Task: estimate the PBEsol result for orthorhombic Pt₃Mg₅ (space group Cmmm).
Answer: formation energy from the elements -0.6 eV atom⁻¹

Q: What does HSE06 give for tetragonal IrKRb₂Cl₆ (space group I4/m)?
A: The cell volume per atom is 30 Å³/atom.

Q: What does r²SCAN give for chalcopyrite MgSiP₂?
A: The density is 2.285 g/cm^3, the mean nearest-neighbour (NN) spacing is 2.323 Å, the lattice parameter a is 5.713 Å, the c lattice constant is 10.18 Å and the mean distance between the silicon site and the 4 closest atoms is 2.250 Å.
In the lab, it shows a density of 2.29 g/cm³ (chalcopyrite, from lattice constants) and a = 5.72, c = 10.12 Å (chalcopyrite, 298 K).

Q: What does SevenNet-l3i5 (machine-learned potential) give for rhombohedral In₄ZnCdO₈ (space group R3m)?
A: The formation energy from the elements is -1.5 eV atom⁻¹.

Task: estimate the PBEsol result for BaCaAlAu2 (space group I-4m2) (on the lattice of BaCaMgAu2).
Answer: DOS near E_F (about ±0.2 eV) 0.642 states/eV per atom, direction-averaged Drude plasma frequency 3.666 eV, ħω_p,ab 3.852 eV, bare c-axis plasma frequency ω_p,c 3.261 eV, ρ × λ (directional average) 18.81 10⁻¹⁶ Ω m² and (ρλ)_ab 16.42 10⁻¹⁶ Ω m²

Task: estimate the HSE06 result for rhombohedral Ga₃InBP₅ (space group R3m) (remark: doubtful: it includes the strain energy of another functional's geometry).
Answer: formation energy from the elements -0.3 eV atom⁻¹

Task: estimate the PBEsol result for tetragonal ZnPt₂Ru (space group I-4m2).
Answer: compression modulus 254 GPa

Task: estimate the PBEsol result for BaSnF6 (space group Fm-3m) (-1.6% biaxial strain in the (001) plane).
Answer: ΔE vs. the undeformed cell 4.867 meV atom⁻¹ and average in-plane stress (tensile positive) -2.201 GPa

Task: estimate the PBEsol result for monoclinic PbCl₂ (space group P2₁/m) (+0.5% biaxial strain parallel to (100)).
Answer: ΔE vs. the undeformed cell 0.144 meV atom⁻¹ and average in-plane stress (tensile positive) 0.158 GPa

Task: estimate the PBEsol+SOC result for tetragonal PtCu₂Nb (space group P4/mmm) (in the unit cell of NbRu₂Pt).
Answer: DOS near E_F (about ±0.2 eV) 1.457 states/eV per atom and average v_F 2.227 10⁵ m/s

Q: What does HSE06 give for cubic TaRhBa₂O₆ (space group Fm-3m)?
A: The min. optical phonon freq. at Γ (imag. as negative) is 123.5 cm⁻¹.

Q: What does r2SCAN+SOC give for Nb3AsP2 (space group P-6m2)?
A: The formation energy from the elements is -1.0 eV atom⁻¹.